1. hydrogen at the Σ5 [001](210) symmetrical tilt grain boundary in fcc copper, interstitial, 3.5 solute atoms per nm²: r²SCAN minimum H-Cu distance 1.80 Å, QTAIM (Bader) atomic charge of the H solute -0.29 e, dilation normal to the GB plane relative to the clean GB 0.09 Å